Simulation summary

InLaMgSr, (110) film, around 14 angstroms thick, outermost indium swapped out for lead by DFT-r2SCAN -> electron work function 3.29 eV